Simulation summary

an isolated pair of neutral C and Rh atoms, lowest electronic state found, spin-unrestricted by scalar-relativistic Hartree-Fock (remark: unlike r2SCAN's) -> difference between the numbers of majority- and minority-spin electrons at 0.2 Å 3
isolated neutral Ga–Hf atom pair, lowest-energy spin-unrestricted solution found by scalar-relativistic r2SCAN -> difference between the numbers of majority- and minority-spin electrons at 0.35 Å 3, difference between the numbers of majority- and minority-spin electrons at 0.4 Å 1, difference between the numbers of majority- and minority-spin electrons at 0.45 Å 1, difference between the numbers of majority- and minority-spin electrons at 0.5 Å 1, difference between the numbers of majority- and minority-spin electrons at 0.6 Å 3, difference between the numbers of majority- and minority-spin electrons at 0.7 Å 3
isolated neutral Ga–Sb atom pair, lowest-energy spin-unrestricted solution found by scalar-relativistic Hartree-Fock (remark: unlike r2SCAN's) -> difference between the numbers of majority- and minority-spin electrons at 0.4 Å 2, difference between the numbers of majority- and minority-spin electrons at 0.6 Å 2, difference between the numbers of majority- and minority-spin electrons at 2 Å 2
isolated neutral Cl–Bi atom pair, lowest-energy spin-unrestricted solution found by scalar-relativistic r2SCAN -> difference between the numbers of majority- and minority-spin electrons at 1.4 Å 2, difference between the numbers of majority- and minority-spin electrons at 1.5 Å 2, difference between the numbers of majority- and minority-spin electrons at 1.6 Å 2, difference between the numbers of majority- and minority-spin electrons at 1.8 Å 2, difference between the numbers of majority- and minority-spin electrons at 2 Å 2, difference between the numbers of majority- and minority-spin electrons at 2.2 Å 2
isolated neutral V–Hg atom pair, lowest-energy spin-unrestricted solution found by scalar-relativistic r2SCAN -> difference between the numbers of majority- and minority-spin electrons at 2.2 Å 5, difference between the numbers of majority- and minority-spin electrons at 2.4 Å 5, difference between the numbers of majority- and minority-spin electrons at 2.6 Å 5
isolated neutral Mo–Au atom pair, lowest-energy spin-unrestricted solution found by scalar-relativistic r2SCAN -> difference between the numbers of majority- and minority-spin electrons at 1.4 Å 3, difference between the numbers of majority- and minority-spin electrons at 1.5 Å 5, difference between the numbers of majority- and minority-spin electrons at 1.6 Å 5, difference between the numbers of majority- and minority-spin electrons at 1.8 Å 5, difference between the numbers of majority- and minority-spin electrons at 2 Å 5, difference between the numbers of majority- and minority-spin electrons at 2.2 Å 5
an isolated pair of neutral Mn and As atoms, lowest electronic state found, spin-unrestricted by scalar-relativistic Hartree-Fock (remark: unlike r2SCAN's) -> difference between the numbers of majority- and minority-spin electrons at 1.5 Å 6
an isolated pair of neutral Mn and Sb atoms, lowest electronic state found, spin-unrestricted by scalar-relativistic r2SCAN (remark: spin-contaminated, so the true ground state's may differ) -> difference between the numbers of majority- and minority-spin electrons at 2.4 Å 4
isolated neutral Se–Sr atom pair, lowest-energy spin-unrestricted solution found by scalar-relativistic r2SCAN (remark: spin-contaminated, so the true ground state's may differ) -> difference between the numbers of majority- and minority-spin electrons at 0.4 Å 0.00
isolated neutral V–Sr atom pair, lowest-energy spin-unrestricted solution found by scalar-relativistic LDA (remark: unlike r2SCAN's) -> difference between the numbers of majority- and minority-spin electrons at 0.5 Å 1, difference between the numbers of majority- and minority-spin electrons at 1.6 Å 3
isolated neutral Co–Ba atom pair, lowest-energy spin-unrestricted solution found by scalar-relativistic LDA (remark: unlike r2SCAN's) -> difference between the numbers of majority- and minority-spin electrons at 0.3 Å 1
isolated neutral Li–N atom pair, lowest-energy spin-unrestricted solution found by scalar-relativistic r2SCAN -> difference between the numbers of majority- and minority-spin electrons at 0.6 Å 0.00, difference between the numbers of majority- and minority-spin electrons at 0.7 Å 0.00, difference between the numbers of majority- and minority-spin electrons at 0.8 Å 0.00, difference between the numbers of majority- and minority-spin electrons at 0.9 Å 0.00, difference between the numbers of majority- and minority-spin electrons at 1 Å 0.00, difference between the numbers of majority- and minority-spin electrons at 1.1 Å 2
an isolated pair of neutral Ag and Tl atoms, lowest electronic state found, spin-unrestricted by scalar-relativistic r2SCAN -> difference between the numbers of majority- and minority-spin electrons at 0.4 Å 0.00, difference between the numbers of majority- and minority-spin electrons at 0.45 Å 0.00, difference between the numbers of majority- and minority-spin electrons at 0.5 Å 2, difference between the numbers of majority- and minority-spin electrons at 0.6 Å 2, difference between the numbers of majority- and minority-spin electrons at 0.7 Å 2, difference between the numbers of majority- and minority-spin electrons at 0.8 Å 2
isolated neutral Sb–Hf atom pair, lowest-energy spin-unrestricted solution found by scalar-relativistic r2SCAN (remark: spin-contaminated, so the true ground state's may differ) -> difference between the numbers of majority- and minority-spin electrons at 1.5 Å 1, difference between the numbers of majority- and minority-spin electrons at 1.6 Å 1, difference between the numbers of majority- and minority-spin electrons at 1.8 Å 1
isolated neutral H–Al atom pair, lowest-energy spin-unrestricted solution found by scalar-relativistic r2SCAN -> difference between the numbers of majority- and minority-spin electrons at 0.6 Å 0.00, difference between the numbers of majority- and minority-spin electrons at 0.7 Å 0.00, difference between the numbers of majority- and minority-spin electrons at 0.8 Å 0.00, difference between the numbers of majority- and minority-spin electrons at 0.9 Å 0.00, difference between the numbers of majority- and minority-spin electrons at 1 Å 0.00, difference between the numbers of majority- and minority-spin electrons at 1.1 Å 0.00
isolated neutral Zn–Rh atom pair, lowest-energy spin-unrestricted solution found by scalar-relativistic LDA (remark: unlike r2SCAN's) -> difference between the numbers of majority- and minority-spin electrons at 0.35 Å 1, difference between the numbers of majority- and minority-spin electrons at 0.45 Å 1
isolated neutral Ga–As atom pair, lowest-energy spin-unrestricted solution found by scalar-relativistic ωB97M-V (remark: unlike r2SCAN's) -> difference between the numbers of majority- and minority-spin electrons at 0.5 Å 0.00
isolated neutral La–Hf atom pair, lowest-energy spin-unrestricted solution found by scalar-relativistic Hartree-Fock (remark: unlike r2SCAN's) -> difference between the numbers of majority- and minority-spin electrons at 0.7 Å 3, difference between the numbers of majority- and minority-spin electrons at 0.8 Å 3, difference between the numbers of majority- and minority-spin electrons at 1.6 Å 5, difference between the numbers of majority- and minority-spin electrons at 1.8 Å 5, difference between the numbers of majority- and minority-spin electrons at 2.4 Å 5
isolated neutral Co–As atom pair, lowest-energy spin-unrestricted solution found by scalar-relativistic Hartree-Fock (remark: unlike r2SCAN's) -> difference between the numbers of majority- and minority-spin electrons at 2 Å 2
isolated neutral Cl–Y atom pair, lowest-energy spin-unrestricted solution found by scalar-relativistic MP2 (remark: unlike r2SCAN's) -> difference between the numbers of majority- and minority-spin electrons at 1 Å 2, difference between the numbers of majority- and minority-spin electrons at 1.2 Å 2, difference between the numbers of majority- and minority-spin electrons at 1.3 Å 0.00
isolated neutral Li–Li atom pair, lowest-energy spin-unrestricted solution found by scalar-relativistic r2SCAN -> difference between the numbers of majority- and minority-spin electrons at 0.05 Å 2, difference between the numbers of majority- and minority-spin electrons at 0.07 Å 2, difference between the numbers of majority- and minority-spin electrons at 0.1 Å 2, difference between the numbers of majority- and minority-spin electrons at 0.125 Å 0.00, difference between the numbers of majority- and minority-spin electrons at 0.15 Å 0.00, difference between the numbers of majority- and minority-spin electrons at 0.2 Å 0.00
an isolated pair of neutral Re and Pb atoms, lowest electronic state found, spin-unrestricted by scalar-relativistic r2SCAN (remark: spin-contaminated, so the true ground state's may differ) -> difference between the numbers of majority- and minority-spin electrons at 0.45 Å 1, difference between the numbers of majority- and minority-spin electrons at 1.6 Å 1, difference between the numbers of majority- and minority-spin electrons at 2.2 Å 3, difference between the numbers of majority- and minority-spin electrons at 2.4 Å 3
isolated neutral Fe–Rh atom pair, lowest-energy spin-unrestricted solution found by scalar-relativistic LDA (remark: unlike r2SCAN's) -> difference between the numbers of majority- and minority-spin electrons at 0.9 Å 1, difference between the numbers of majority- and minority-spin electrons at 1.4 Å 1
isolated neutral H–C atom pair, lowest-energy spin-unrestricted solution found by scalar-relativistic CCSD(T) (remark: unlike r2SCAN's) -> difference between the numbers of majority- and minority-spin electrons at 0.5 Å 1, difference between the numbers of majority- and minority-spin electrons at 0.6 Å 1, difference between the numbers of majority- and minority-spin electrons at 0.7 Å 1, difference between the numbers of majority- and minority-spin electrons at 0.8 Å 1